Simulation summary

Calculations on VMo<sub>6</sub> [No. 166] with r2SCAN yield a formation energy of -0.07 eV/atom. With r2SCAN, we obtain for Y<sub>2</sub>NiPdGa<sub>4</sub> [No. 38] a formation energy of -0.76 eV/atom. With r2SCAN, we obtain for La<sub>4</sub>RhAg<sub>3</sub> [No. 123] a formation energy of -0.37 eV/atom. With r²SCAN+rVV10, we obtain for Cs4K2BiP [P-6m2] a formation energy of -0.43 eV/atom. With r2SCAN, we obtain for Pa2PuO6 [P-3m1] a formation energy of -3.87 eV/atom. Calculations on Ti<sub>4</sub>SiBi<sub>2</sub> [No. 140] with r2SCAN yield a formation energy of -0.51 eV/atom. With r2SCAN, we obtain for Zr<sub>2</sub>MnRh [No. 225] a formation energy of -0.37 eV/atom. Calculations on YZnGa<sub>6</sub> [No. 65] with r2SCAN yield a formation energy of -0.16 eV/atom. With r2SCAN, we obtain for Mn<sub>20</sub>Si<sub>12</sub>C [No. 10] a formation energy of -0.36 eV/atom. With r²SCAN+rVV10, we obtain for Cs5SiP3 [Pnma] a formation energy of -0.58 eV/atom. With r2SCAN, we obtain for Zr<sub>4</sub>FeZn<sub>3</sub> [No. 123] a formation energy of -0.25 eV/atom. Calculations on Y3Mg3IrCuZn [P-6] with r2SCAN yield a formation energy of -0.43 eV/atom. With r2SCAN, we obtain for Y<sub>4</sub>NiS<sub>3</sub> [No. 13] a formation energy of -1.79 eV/atom. With r2SCAN, we obtain for Pd<sub>3</sub>Pt<sub>4</sub>In [No. 12] a formation energy of -0.24 eV/atom. Calculations on Tl3Ac3US8 [R-3m] with r²SCAN+rVV10 yield a formation energy of -1.71 eV/atom. With r2SCAN, we obtain for AgMgGe<sub>2</sub>O<sub>6</sub> [No. 15] a formation energy of -1.67 eV/atom.